1. triclinic CsRbLu2Se4 (P-1), C2/m order: HSE06@PBE computed band gap 2.83 eV